At the r2SCAN+rVV10 level, manganese palladium telluride (MnPdTe$_4$) (No. 12) shows a formation energy from the elements of -0.35 eV/atom. At the r2SCAN meta-GGA level, holmium copper tungsten oxide (HoCuW$_2$O$_8$) (No. 13) shows a formation energy from the elements of -2.48 eV/atom. At the r2SCAN meta-GGA level, intermetallic Mo$_3$Cr$_{22}$Ni$_{50}$ (No. 1) shows a formation energy from the elements of 0.01 eV/atom. At the r2SCAN meta-GGA level, Ca$_2$BN$_2$F (No. 62) shows a formation energy from the elements of -2.10 eV/atom.